DFT results

clean TiN(100), reaction RuCpEt(CO)2 → Ru(C5H5)(CO)2* + Et* (RuCpEt(CO)2 = dicarbonyl(cyclopentadienyl)(ethyl)ruthenium) at a full inhibitor layer of aniline (bound by aniline → C6H6N* + ½ H2; 4.5 per nm²), less one molecule per cell,, 1.78 nm² surface unit cell by r2SCAN+rVV10 -> Ru–C distance of the forming or breaking bond in the activated complex 2.96 angstrom, C–Ti distance of the forming or breaking bond in the activated complex 2.48 angstrom
clean ruthenium (0001) surface, reaction Ru(tmm)(CO)3 → Ru(tmm)(CO)2* + CO* (Ru(tmm)(CO)3 = tricarbonyl(trimethylenemethane)ruthenium) at a full inhibitor layer of butyl(dimethylamino)dimethylsilane (bound by SiMe2(nBu)(NMe2) → SiC8H20N* + ½ H2; 1.9 per nm²), less one molecule per cell,, 1.57 nm² surface unit cell by r2SCAN+rVV10 -> TS Ru···C distance, shorter reacting contact 1.90 angstrom, d_long(Ru-C) of the reacting pairs at the TS 2.83 angstrom, reacting Ru–Ru distance in the transition state 2.70 angstrom
bare Rh(111), reaction Ru(EtCp)2 → Ru(EtCp)* + EtCp* (Ru(EtCp)2 = bis(ethylcyclopentadienyl)ruthenium) at a full inhibitor layer of aniline (bound by aniline → C6H6N* + ½ H2; 3.0 per nm²), 0.99 nm² cell by r2SCAN+rVV10 (remark: an unconfirmed saddle; r2SCAN+rVV10's magnetism here may be an artefact; the inhibitors move aside, over an unknown barrier) -> minimum reacting Ru-C separation at the transition state among 5 3.31 angstrom, longest of the 5 reacting Ru–C distances at the transition state 5.31 angstrom, Ru–Rh distance of the forming or breaking bond in the activated complex 3.76 angstrom, C–Rh distance of the forming or breaking bond in the activated complex 3.45 angstrom